Computed values

Calculations on TaKBr3Cl3 (No. 160) with r2SCAN meta-GGA yield a non-SOC r2SCAN band gap of 2.19 eV.

With r²SCAN+rVV10, we obtain for BiUSb (No. 129) a NN Bi–Bi separation of 3.12 angstrom and a NN U–Sb separation of 3.15 angstrom.